First-principles data

Sc2SeTe2, 2D form, +2.4% uniaxial strain in its plane, at right angles to a shortest lattice vector, other dimensions held / PBE / VBM depth below vacuum: 5.42 eV